| formula | symmetry | system | functional | remark | density of states within about 0.2 eV of the Fermi level [states/eV per atom] |
|---|---|---|---|---|---|
| Ag2 Te1 | F-43m | P = 0.5 GPa | PBE+D3(BJ) | doubtful: the average over energy may be far from the value at the Fermi level itself, and can even change the other way | 0.112 |
| W4HfCN4 | R3m | on the lattice of Ti4HfCN4 | DFT (PBEsol) | - | 0.493 |